| Formula | Case | Method | Remark | Surface-normal component of the infrared intensity per cell [km/mol] |
|---|---|---|---|---|
| clean 2×1-reconstructed Si(001) surface | band of the antisymmetric Si-H stretch of SiH2 bonded to C and Ge (one mode per cell) at the reacting site after the step SiH3CH3(g) → SiH2CH3* + H* (at neighbouring atoms of two dimers in one row (bare Si and bare Ge)), simulation cell of 2.4 nm² | r2SCAN+rVV10 | not checked against measurements; this method's intensities are noisy on Si and Ge, and weak ones by twofold or more; the product may have lower forms | 4.1 |